DFT results

hybrid DFT (HSE06) predicts that trigonal Ru₃Co₂Ni in No. 156 (remark: doubtful: it includes the strain energy of another functional's geometry) has a formation energy per atom of 0.04 eV/atom.
DFT (PBEsol) gives monoclinic Ti₂TaMoCu₂ in No. 11 (2 + 2 superlattice) a formation energy per atom of -0.14 eV/atom.